Q: What does ωB97M-V/C-PCM//B3LYP-D4 give for the H3O⁺-assisted cleavage of the Si–N bond of Si(NH2)F2-NHSiH3 (a Si3N4 model cluster) by H3PO4 in water (associative route in 1 M pre-associated etchant with 3 extra explicit solvent waters) (remark: this method missed its lab check; the vibrations don't confirm a saddle)?
A: The first transition-state free energy referenced to the reactants at infinite separation (silicon–oxygen bond formation, 25 °C) is 20.9 kJ/mol.

Q: What does hybrid DFT (HSE06) give for the F_i–Fe_Ga pair in alpha-GaN (total magnetic moment 3 μB for q = +1 and 4 μB for q = 0, metastable configuration at q = 0) (remark: the same atoms are lower as another defect; may be a broken-symmetry spin state; the pair isn't bound at some charges; such values missed their lab check)?
A: The effective vibrational quantum ħΩ at charge +1 along the generalized coordinate Q between charge states +1 and 0 is 29 meV, the energy released on relaxing charge state 0 from the equilibrium geometry of charge state +1 to its own is 0.77 eV, the S (q = 0, from the q = +1 geometry) is 22, the effective vibrational quantum ħΩ at charge 0 along the generalized coordinate Q between charge states +1 and 0 is 31 meV and the full width at half maximum of the emission band at 0 K for electron capture at charge +1 is 0.43 eV.

Q: What does rev-vdW-DF2 give for the band of the N-H stretch of weakly hydrogen-bonded NH bonded to three Al (the lower in wavenumber of 2 such; one mode per cell) at the reacting site after the step O-H* + MoO2Cl2 → O-MoO2Cl* + HCl on OH/H-terminated AlN(10-10) (one OH on each surface Al, one H on each surface N) (0.9 nm² supercell) (remark: the product may have lower forms)?
A: The ⟨d⟩ of the stretching bonds is 1.038 angstrom.

Q: What does RPBE at r²SCAN's lattice give for the La_Zr–C_O pair in monoclinic ZrO2 (charge 0, at a 4-fold site of O, C1 symmetry, local vibrational mode: the 2nd highest of 2, an asymmetric Zr-C-Zr stretch) (remark: its lab check passed, but had no case like this; may lie within the host's longitudinal optical band)?
A: The ν_harm is 802 cm^-1.